## ordered Ga0.75Al0.25P [P-43m], K_{Ga}, ordered alloy
r2SCAN with HSE06 band edges results
ZPL (h⁺ capture at q = -2): 1.29 eV
lattice relaxation energy for hole capture by the -2 charge state: 0.19 eV
average phonon energy for hole capture in charge state -2: 29 meV
classical hole capture barrier (q = -2): 1.54 eV
photoluminescence linewidth at 300 K for recombination of a valence-band hole with the defect in charge state -2: 0.25 eV